Simulation summary

binary-encounter-Bethe (BEB) theory on G0W0 levels//ωB97X-D3(BJ) gives gaseous Al(SiH3)Cl (name: chloro(silyl)aluminium) (remark: this method missed its lab check) a peak total electron-impact ionization cross section of 11.9 Å². binary-encounter-Bethe (BEB) theory on Hartree-Fock orbitals with an ωB97M-V threshold gives gaseous CdBr (name: cadmium monobromide) (remark: this method missed its lab check) a peak total electron-impact ionization cross section of 8.68 Å².